DFT results

With r2SCAN meta-GGA, we obtain for intermetallic YAu4Zn3 (#166) an interband ε2 (3 eV) of 7.7 and an interband ε2 (5 eV) of 6.1.
Calculations on intermetallic TiCoCuZn (#216) with r2SCAN meta-GGA yield an interband ε2 (0.5 eV) of 67, an interband ε2 (0.75 eV) of 42, an interband ε2 (1 eV) of 28, an interband ε2 (1.25 eV) of 22, an interband ε2 (1.5 eV) of 18 and an interband ε2 (2 eV) of 20.
Calculations on Pd8BiP2 (palladium bismuth phosphide) (#12) with r2SCAN meta-GGA yield an interband ε2 (3 eV) of 10 and an interband ε2 (5 eV) of 6.7.
With r2SCAN meta-GGA, we obtain for MgRh4Zn2Si (magnesium rhodium zinc silicide) (#123) an interband ε2 (3 eV) of 12 and an interband ε2 (5 eV) of 5.3.